Calculated properties

Compound; Space group; System; Method; Result
InBF₄; Pnma; -; DD-r2SCANH with spin-orbit coupling; Eg^dir − Eg (DD-r2SCANH) 0.01 eV
BiMg₁₆As₇N₂₄; Pm; -; r2SCANh; "calculated energy gap including spin-orbit interaction 3.22 eV; density ρ 4.15 g cm⁻³; energy above the convex hull of competing phases 54 meV per atom"
GeSi₃O₈; P4̄; substitutional N impurity at the O site; the study of a defect (r2SCAN, against HSE06's band edges); defect formation energy at mid-gap under the most favorable growth conditions 3.15 eV
BaAgInSe₃ (barium silver indium selenide); Cmcm; -; DD-r2SCANH with spin-orbit coupling; calculated bandgap 0.83 eV